Calculated properties

## OsRh3B8 in Amm2, -0.8% biaxial strain in the (001) plane
r2SCAN meta-GGA results
density of states N(E) averaged over approximately E_F ± 0.4 eV: 0.388 states/eV per atom

## MgPdTe4 in P21/c
r2SCAN meta-GGA results
density of states N(E) averaged over approximately E_F ± 0.4 eV: 0.430 states/eV per atom

## RuCo4Si10 in R-3m, -1.5% [0001] uniaxial strain
LAK results
density of states N(E) averaged over approximately E_F ± 0.4 eV: 0.353 states/eV per atom

## Ag2Au7Sn3 in P3m1
r2SCAN meta-GGA results
density of states N(E) averaged over approximately E_F ± 0.4 eV: 0.238 states/eV per atom